Ce-substituted ZrO2 with the tetragonal P42/nmc structure and an Ce cation fraction of 6.25%, epitaxially strained to the (001) plane of the polar phase at -2% biaxial strain, in its own lowest-energy orientation, single Zr30Ce2O64 SQS by LDA (remark: the same calculation in r2SCAN+rVV10 missed its lab check) → film energy relative to the polar orthorhombic phase (Pca2_1) film -20.8 meV per formula unit
antipolar Pbca phase of ZrO2 with Y substituted on 6.25% of the cation sites and 1.56% of the O sites vacant for charge compensation, epitaxially strained to the (001) plane of the polar phase at +1% biaxial strain, in its own lowest-energy orientation, single Zr30Y2O63 SQS by LDA (remark: not checked against measurements) → film energy relative to the polar orthorhombic phase (Pca2_1) film -12.7 meV per formula unit